Computed values

* bare Ru(0001), surface Ru atom (bonded to 9 Ru, and to Si of the adsorbate; 0.1 Å below the adsorbate-free surface's top heavy atom) beside reacted Si2Cl6 (split into ClSi (on Ru), 3 × Cl (on Ru) and Cl2Si (on Ru)), coverage 0.99 per nm²: r²SCAN on r²SCAN+rVV10 geometries (remark: other products may be lower) atoms-in-molecules (AIM) charge on Ru in the ground state -0.31 e, Bader charge of Ru with the core hole (hole charge included) -0.58 e